Simulation summary

According to r²SCAN, orthorhombic Zn5Cu6Ti (Cmmm, no. 65) has a states at the Fermi level of 0.30 per eV per atom. At the r²SCAN level, tetragonal GaPd9Zr2 (P4/mmm, no. 123) shows a states at the Fermi level of 0.20 per eV per atom. According to r²SCAN, FeIr3 (Imm2) has a states at the Fermi level of 0.64 per eV per atom. According to r²SCAN, Sc3MgCu8 (P3m1) has a states at the Fermi level of 0.57 per eV per atom. At the r²SCAN level, La2CuGe6 (Amm2) shows a states at the Fermi level of 0.27 per eV per atom. According to r²SCAN, YZrSi2 (Pmc21) has a states at the Fermi level of 0.41 per eV per atom. At the r²SCAN level, orthorhombic In5Au3La2 (Cmc21, no. 36) shows a states at the Fermi level of 0.42 per eV per atom. At the r²SCAN level, tetragonal VHf2Si2 (P4/mbm, no. 127) shows a states at the Fermi level of 0.44 per eV per atom. According to r²SCAN, Sc6Sn2B (Fm-3m) has a states at the Fermi level of 0.61 per eV per atom. At the r²SCAN level, monoclinic MoNb4Zr (C2/m, no. 12) shows a states at the Fermi level of 1.19 per eV per atom. According to r2SCAN+rVV10, rhombohedral IrLa8Se4S3 (R-3m, no. 166) has a states at the Fermi level of 0.51 per eV per atom. According to r²SCAN, orthorhombic Sn7CoLa3 (Amm2, no. 38) has a states at the Fermi level of 0.39 per eV per atom. According to r²SCAN, orthorhombic GaZn2Sc2 (Cmmm, no. 65) has a states at the Fermi level of 0.70 per eV per atom. According to r²SCAN, monoclinic Au4PdTi (P21/m, no. 11) has a states at the Fermi level of 0.51 per eV per atom. According to r²SCAN, tetragonal AgRhMg2 (P4/mmm, no. 123) has a states at the Fermi level of 0.34 per eV per atom. According to r²SCAN, Pd4PtAg3 (C2/m) has a states at the Fermi level of 1.01 per eV per atom.